First-principles data

a-InGaZnO4 (cooling rate 3 K/ps), O atom (bonded to 4 In and 1 Zn at 2.09 to 2.37 Å), quenched structure 7, no defects / HSE06 on r2SCAN geometries (remark: such values missed their lab check; a learned potential made the glass; the sign means little, as η is near 1) / NQCC C_Q for ¹⁷O: 0.80 MHz
amorphous In-Ga-O with In:Ga = 1:2, O atom (neighbours Ga at 2.02 Å (which has 5 O), In at 2.07 Å (5 O), In at 2.11 Å (5 O), Ga at 2.20 Å (5 O); 2.73 Å from the defect) at an O vacancy (charge 0; the missing O was bonded to 2 In and 2 Ga; nearest metals Ga at 1.5 Å, In at 1.9 Å, In at 2.3 Å, Ga at 2.5 Å and Ga at 3.4 Å) / DFT (r2SCAN) (remark: such values missed their lab check; a learned potential made the glass) / NQCC C_Q for ¹⁷O: 2.71 MHz / quadrupolar asymmetry parameter ηQ: 0.49
amorphous mixed oxide of indium, gallium and zinc in the atomic proportions 1:2:1, O atom (bonded to 1 In, 1 Ga and 2 Zn; 3.41 Å from the defect) at an O vacancy holding two H (charge +2; as one H on metal and a hydroxyl; the missing O was bonded to 1 In, 2 Ga and 1 Zn; nearest metals Zn at 1.8 Å, In at 2.0 Å, Ga at 2.4 Å, Ga at 2.8 Å and Ga at 3.2 Å) / LAK on r2SCAN geometries (remark: such values missed their lab check; a learned potential made the glass; includes a lasting rearrangement of the glass) / NQCC C_Q for ¹⁷O: 3.16 MHz
amorphous mixed oxide of indium, gallium and zinc in the atomic proportions 2:1:1, O atom (bonded to 2 In and 2 Zn; 2.56 Å from the defect) at an O vacancy holding two H (charge +2; as one H on metal and a hydroxyl; the missing O was bonded to 1 In, 1 Ga and 2 Zn; nearest metals In at 1.8 Å, Zn at 2.0 Å, Zn at 2.2 Å, Ga at 2.4 Å and Zn at 3.6 Å) / LAK on r2SCAN geometries (remark: such values missed their lab check; a learned potential made the glass) / NQCC C_Q for ¹⁷O: 3.08 MHz
amorphous mixed oxide of indium, gallium and zinc in the atomic proportions 1:3:2, O atom (bonded to 2 In and 1 Ga at 1.81 to 2.24 Å), quenched structure 4, no defects / HSE06 on r2SCAN geometries (remark: such values missed their lab check; a learned potential made the glass) / NQCC C_Q for ¹⁷O: 4.66 MHz